Simulation summary

Formula; Space group; Theory; Average volume per atom [A^3/atom]
VSbO5; Cc; r2SCAN+U; 10.9